crystal; symmetry; case; functional; remark; result
orthorhombic Al8P6AsSb; Amm2; neutral interstitial antimony, 32 atoms per supercell, pure elements as reference; HSE06 hybrid DFT; doubtful: it includes the strain energy of another functional's geometry; formation energy 4.31 eV
Sr2Pd2SiGe5; Amm2; -; TPSS; doubtful: it includes the strain energy of another functional's geometry; formation energy per atom -0.57 eV/atom
tetragonal TiHf2Mg2; I4/mmm; (110) surface plane, t_film = 6.4 Å; r2SCAN+SOC; doubtful: it includes the strain energy of another functional's geometry; surface energy per unit area 1.57 J m-2
monoclinic Co5FeMn2Hf4; C2/m; -; r2SCAN meta-GGA; doubtful; ΔE_mix vs. R-3m Hf2MnCo3 and R-3m Hf2MnFe3 -8.244 meV/atom